Simulation summary

| crystal | space group | case | method | remark | result |
|---|---|---|---|---|---|
| 4H-SiC (11-20), clean | - | Cl atom (in Cl3Si; bonded to Si, and to Si of the surface) of reacted SiCl4 (split into Cl3Si (on C and Si) and Cl (on Si)), surface concentration Γ = 0.93 nm⁻² | r²SCAN+rVV10 | other products may be lower | Cl-Si bond distance 2.15 angstrom; Cl(adsorbate)-Si(surface) bond distance 2.31 angstrom; vertical position with respect to the top non-H surface atom prior to adsorption 1.8 angstrom |
| tetragonal GaAlSb2 | P-4m2, no. 115 | C dopant on a Ga site, alloy with ordered site occupancies | r²SCAN+rVV10 | - | nearest-neighbour C–Sb distance, charge state -1 2.34 angstrom; C displacement from the ideal lattice site, charge state -1 0.03 angstrom |
| hydroxylated monoclinic HfO2(-111) with terminal and bridging OH densities of 2.3 and 2.3 nm⁻² respectively | - | band of the C-C stretch of CH bonded to two C and Ru (mixed with the bend of CH bonded to two C and Ru; 3 modes per cell) at the reacting site after the step O-H* + Ru(EtCp)(dmpd) → O-Ru(EtCp)* + Hdmpd (dmpd = 2,4-dimethylpentadienyl), 1.3 nm² per periodic cell | PBEsol | such values missed their lab check in r2SCAN+rVV10; the product may have lower forms | mean harmonic wavenumber weighted by IR intensity 1364 cm⁻¹ |
| fluorinated α-Al2O3(0001), with 10.2 F per nm² | - | ligand transfer F* + Al(C2H5)3 → C2H5* + AlF(C2H5)2, which hands C2H5 to a top Al atom (originally bonded to 2 O and 2 F), 1.37 nm² cell | RPBE//r²SCAN+rVV10 | r2SCAN+rVV10 missed its lab check on barriers; a higher saddle may lie on the way; a more strongly bound state lies off this path; the starting site has a lower form | overall activation barrier including product desorption (maximum energy increase from any state to a subsequent one) 0.30 eV |
| InP (F-43m) with Hg on 1.56% of the In sites (3.1×10²⁰ cm⁻³) | - | periodic array of neutral dopants, at the undoped r2SCAN+rVV10 lattice, no spin-orbit coupling | r2SCAN | not checked against measurements | host-core-aligned shift of the valence band maximum (VBM) with doping 0.079 eV; spectral weight PKm(k) of the valence band edge state 90 %; atom-projected weight of Hg at the valence band edge EV 3.4 %; conduction-band shift ΔEc relative to the undoped crystal, aligned at the host cores 0.018 eV; unfolded weight at the conduction band edge Ec 100 %; percentage contribution of mercury to the conduction band minimum (CBM) 0.5 % |
| Ge diffusion in bulk hcp Ru | - | - | PBEsol | the same calculation in r2SCAN missed its lab check | E(substitutional Ge) − E(most stable Ge state there) 0.00 eV; ΔE(Ge_Ru–V_Ru) vs. the lowest-energy Ge configuration there 2.60 eV |
| α-cristobalite SiO2(101) with 2.4 OSiMe3 and 2.4 OH per nm² | - | reaction O-H* + ZnEt2 → O-ZnEt* + C2H6 (first ligand exchange), 1.63 nm² cell | rev-vdW-DF2//r²SCAN+rVV10 | not checked against measurements | adsorption energy E_ads of the reactant (negative = exothermic) -0.61 eV; net energy change from isolated reactants to isolated products -1.27 eV; ΔE_rxn from separated reactants to products still adsorbed on the surface -1.48 eV; E_des of the gas-phase product 0.21 eV |
| Cu substituting for Co at the coincidence interface of B20 CoSi(001) with O-terminated α-quartz SiO2(0001) | - | substituting for Co 1.4 Å from the interface plane, one solute atom per 1.54 nm², matched at 8:7 surface cells, rotated by 0°, SiO2 strained by 2.9% and 1.8% | r2SCAN | not checked against measurements; an idealized interface, with no sites tried inside the SiO2; the partner has distorted; r2SCAN probably overstates its magnetism; the host has moments that may be an artifact; the interface was relaxed in a higher electronic state | solute segregation energy, referenced to a substitutional site in bulk CoSi (negative values favour segregation) -1.13 eV |